| crystal | space group | method | result |
|---|---|---|---|
| La2RhAu3 | Pmm2 | DFT-r2SCAN | mean Bader charge (La) 1.63 e; mean Bader charge (Rh) -0.74 e; mean Bader charge (Au) -0.84 e |
| CoTaSe2 | P21/c | r²SCAN+rVV10 | mean Bader charge (Co) 0.02 e; mean Bader charge (Ta) 1.42 e; mean Bader charge (Se) -0.72 e |
| rock-salt LiBr | Fm-3m | DFT-r2SCAN | mean Bader charge (Li) 0.91 e; mean Bader charge (Br) -0.91 e |
| Ca3CuGe2 | Pnma | DFT-r2SCAN | mean Bader charge (Ca) 1.36 e; mean Bader charge (Cu) -0.60 e; mean Bader charge (Ge) -1.74 e |
| Ca5Pb3 | P63/mcm | DFT-r2SCAN | mean Bader charge (Ca) 1.33 e; mean Bader charge (Pb) -2.22 e |
| Ti2Al | Cmcm | DFT-r2SCAN | mean Bader charge (Ti) 0.54 e; mean Bader charge (Al) -1.08 e |
| Ti6MnP2 | P-62m | DFT-r2SCAN | mean Bader charge (Ti) 1.05 e; mean Bader charge (Mn) -2.22 e; mean Bader charge (P) -2.03 e |
| LaRuRhGa2 | I-4m2 | DFT-r2SCAN | mean Bader charge (La) 1.61 e; mean Bader charge (Ru) -0.78 e; mean Bader charge (Rh) -0.87 e; mean Bader charge (Ga) 0.02 e |
| SrAgSb | P-62m | r²SCAN+rVV10 | mean Bader charge (Sr) 1.37 e; mean Bader charge (Ag) -0.21 e; mean Bader charge (Sb) -1.16 e |
| TiRuSi | Ima2 | DFT-r2SCAN | mean Bader charge (Ti) 1.46 e; mean Bader charge (Ru) -1.03 e; mean Bader charge (Si) -0.43 e |
| V9O22 | P1 | r²SCAN+U | mean Bader charge (V) 2.31 e; mean Bader charge (O) -0.95 e |
| NiRhPd4 | C2/m | DFT-r2SCAN | mean Bader charge (Ni) 0.38 e; mean Bader charge (Rh) -0.02 e; mean Bader charge (Pd) -0.09 e |